Within r2SCAN meta-GGA, the (-121) surface of ScTi9N9 in P-1 is found to have a WF of 2.70 eV.

Within DFT (PBEsol), the (221) surface of MgHfIr2 in Fm-3m is found to have a WF of 4.22 eV.

The (121) surface of Zr3Mn4Si4 in Immm was studied in r2SCAN meta-GGA, where its WF equals 4.21 eV.

Within r2SCAN meta-GGA, the (001) surface plane of La-Mg-Ni compound LaMgNi₂ in No. 62 (nonmagnetic calculation) is found to have a WF of 3.26 eV.

The (130) surface plane of nickel hafnium germanide Ni₂HfGe in No. 63 (nonmagnetic calculation) was studied in r2SCAN meta-GGA, where its WF equals 4.54 eV.

Within r²SCAN+rVV10, the (0001) surface plane of indium tin telluride InSn₆Te₈ in No. 148 is found to have a WF of 5.15 eV.

The (31-2) surface of Ta2V3C4 in C2/m was studied in r2SCAN meta-GGA, where its WF equals 3.96 eV.

The (102) surface plane of AgCu₂SbTe₄ in No. 121 was studied in r2SCAN meta-GGA, where its WF equals 5.18 eV.

Within r2SCAN meta-GGA, the (110) surface plane of hafnium telluride Hf₃Te in No. 82 is found to have a WF of 3.91 eV.

The (331) surface of LiCu in Fd-3m was studied in r2SCAN meta-GGA, where its WF equals 3.20 eV.

The (01-18) surface plane of Y₄BSe₃ in No. 166 was studied in r2SCAN meta-GGA, where its WF equals 3.01 eV.

The (3-2-12) surface plane of La-Pd compound La₃Pd₄ in No. 148 was studied in r²SCAN+rVV10, where its WF equals 3.08 eV.

The (211) surface plane of Y-Ni-In compound Y₂Ni₂In in No. 127 (nonmagnetic calculation) was studied in r2SCAN meta-GGA, where its WF equals 3.52 eV.

Within r2SCAN meta-GGA, the (321) surface plane of vanadium germanide V₅Ge₃ in No. 140 is found to have a WF of 4.20 eV.

Within r2SCAN meta-GGA, the (112) surface plane of Rb-Ag-In compound Rb₂AgIn₇ in No. 115 is found to have a WF of 3.38 eV.

The (212) surface plane of Zr-Pt-Cu compound ZrPt₂Cu in No. 123 was studied in r2SCAN meta-GGA, where its WF equals 4.35 eV.

The (01-18) surface of Y3ZrN4 in R-3m was studied in r²SCAN+rVV10, where its WF equals 1.95 eV.

Within r2SCAN meta-GGA, the (310) surface plane of Ta-Ga compound Ta₂Ga in No. 140 is found to have a WF of 3.96 eV.

The (111) surface plane of ordered Cu₂Te₀.₅Se₂.₅ in No. 59 was studied in r2SCAN meta-GGA, where its WF equals 5.21 eV.

Within r²SCAN+rVV10, the (102) surface of CuAl5 in P4/mmm is found to have a WF of 4.18 eV.

Within r2SCAN meta-GGA, the (331) surface plane of Sc-Os-Pt compound Sc₂OsPt in No. 225 is found to have a WF of 3.91 eV.

Within r2SCAN meta-GGA, the (10-13) surface plane of anti-NiAs-type RhB is found to have a WF of 4.75 eV.

The (010) surface plane of Nb-Mo compound Nb₃Mo₇ in No. 12 was studied in r²SCAN+rVV10, where its WF equals 4.59 eV.

The (100) surface plane of Sr-Au-Cd compound SrAuCd in No. 62 was studied in r2SCAN meta-GGA, where its WF equals 2.60 eV.

The (001) surface plane of Ca-Pd compound Ca₆Pd₅ in No. 71 was studied in r2SCAN meta-GGA, where its WF equals 2.66 eV.

Within r2SCAN meta-GGA, the (110) surface of Co2TaGa in Fm-3m (no spin) is found to have a WF of 4.65 eV.

Within r2SCAN meta-GGA, the (001) surface of Zr2TiRh3 in Immm is found to have a WF of 3.86 eV.

The (01-18) surface plane of aluminum titanium nitride Al₂Ti₅N₃ in No. 166 was studied in r2SCAN meta-GGA, where its WF equals 3.47 eV.

Within r2SCAN meta-GGA, the (011) surface plane of Mg-Ni-In compound MgNiIn in No. 70 (nonmagnetic calculation) is found to have a WF of 3.83 eV.

Within r2SCAN meta-GGA, the (21-30) surface plane of Y₄SiN₃ in No. 194 is found to have a WF of 2.24 eV.

The (100) surface plane of niobium tungsten sulfide NbWS₄ in No. 59 was studied in r²SCAN+D4, where its WF equals 6.09 eV.

Within r²SCAN+rVV10, the (114) surface plane of Sc-Cu-In compound ScCuIn₂ in No. 139 is found to have a WF of 4.28 eV.